DFT results

According to TASK, interstitial H near the SiO$_{2}$/Si(111) interface (0.8 Å from interface 1 into the Si, q = +1: bonded to 2 Si, q = -1: bonded to 1 Si) (remark: one site in one model; a metastable level in HSE06; its depth differs with its charge; the same calculation in HSE06 missed its lab check) has an E$_{t}$ − E$_{v}$ (0/-1), Si of 0.73 eV.